First-principles data

G0W0 with spin-orbit coupling run on IrAuSe4 in P2/m finished: calculated band-gap energy = 0.7 eV
r2SCAN run on GaCu4Ho2Si3 in P4mm (remark: 4f levels left out) finished: calculated band-gap energy = 0.0 eV
r2SCAN+U run on CrVMoO7 in P-1 finished: calculated band-gap energy = 2.5 eV
HSE06 run on GaGe2Bi in I-42d finished: calculated band-gap energy = 0.0 eV
HSE06 run on HgTmCsS3 in Cmcm (remark: 4f levels left out) finished: calculated band-gap energy = 3.1 eV
r2SCAN+rVV10 run on Sc2SrO2 in I4/mmm finished: calculated band-gap energy = 0.0 eV
HSE06 run on CeLi8O6 in R-3 finished: calculated band-gap energy = 4.7 eV
HSE06 run on pyrochlore Ti2Lu2O7 in Fd-3m finished: calculated band-gap energy = 4.3 eV